monoclinic C2 Co1 Nd1 in Cc, monoclinic; r2SCAN meta-GGA; volume: 12.9 Å^3/atom
LuBeScHfO6 in P21; r2SCAN meta-GGA; volume: 11.5 Å^3/atom